Calculated properties

C12H8CuN6O7 in C2/c, no. 15; r²SCAN+rVV10 shifted to the HSE06 gap; n (λ = 589 nm, E at 49° to a): 1.62; n_b(589 nm): 1.81; RI at 589 nm (27° from the c axis): 2.00
BiAgTl2Br6 in P21/c, no. 14; r²SCAN+rVV10; formation energy: -0.81 eV atom⁻¹
HfLa3Cs3S8 in R-3m, no. 166; r²SCAN+rVV10; occupation n_3p per S atom: 4.9; occupied S 3p band centre relative to the VBM: -1.21 eV
LaWN3 in P4mm; r2SCAN; interband contribution to ε_2 at 3 eV: 6.2; interband contribution to ε_2 at 5 eV: 7.6
L12 TiCo3 in Pm-3m; r2SCAN; occupation n_3d per Ti atom: 3.0; occupied Ti 3d band center relative to the Fermi level: -2.72 eV; occupation n_3d per Co atom: 7.8; occupied Co 3d band center relative to the Fermi level: -2.46 eV
AgPd in Fd-3m, no. 227; r2SCAN; volume per atom: 15.9 Å³ per atom
AgCrIrO6 in P-31c; HSE06; calculated VBM–CBM gap: 0.14 eV
C8H10Ag2N6O4S in C2/c; r²SCAN+rVV10 shifted to the HSE06 gap; RI (long-wavelength limit): 1.83; optical dielectric constant: 3.35; real part of the complex refractive index at 589 nm: 1.88; zero-frequency electronic birefringence Δn(0): 0.188; birefringence at 589 nm: 0.213; V_d: 23
HgCaK2Br6 in R3, no. 146; r²SCAN+rVV10; VB1–VB2 splitting: 0.07 eV
TaScSbO6 in P42nm, no. 102; r2SCAN; occupation n_5p per Sb atom: 1.1; occupied Sb 5p band center relative to the Fermi level: -7.31 eV; occupation n_2p per O atom: 5.0; occupied O 2p band center relative to the Fermi level: -5.27 eV
Au2Y6Se3S in C2/m, no. 12; r2SCAN; rigidity modulus: 37.5 GPa; elastic modulus: 96.7 GPa; Poisson's ratio σ: 0.29; ρ_calc: 6.82 g/cm^3; inverse volume compressibility: 76.1 GPa; universal elastic anisotropy (A_U): 1.7
Hg3Rb4F10 in I4/mmm, no. 139; r²SCAN with spin–orbit coupling; VB spin splitting: 0.00 meV; valence-band spin-splitting strength α_v: 0.00 eV Å; spin splitting of the conduction band: 0.00 meV; spin-splitting coefficient α_CB: 0.00 eV Å
Sc2PtCuAl4 in Amm2; r2SCAN; interband contribution to ε_2 at 3 eV: 13; interband contribution to ε_2 at 5 eV: 12
Zr3Ge in I-4; r2SCAN; plasma frequency: 1.55 eV; root mean square (RMS) electron velocity on the Fermi surface: 1.36 ×10⁵ m/s; figure of merit ρ_0λ: 30.5 ×10⁻¹⁶ Ω m²; ω_p,min: 1.39 eV; maximum plasma energy ħω_p: 1.82 eV; ρ × λ (best axis): 24.1 ×10⁻¹⁶ Ω m²
C5H3N3O5 in Pna21; r²SCAN+rVV10 shifted to the HSE06 gap; real part of the refractive index for E ∥ a at 589 nm: 1.94; n_b(589 nm): 2.03; refractive index n_c at 589 nm: 2.12
In3Pt4Sr2Ge in P-4m2, no. 115; r2SCAN; interband contribution to ε_2 at 3 eV: 6.8; interband contribution to ε_2 at 5 eV: 5.3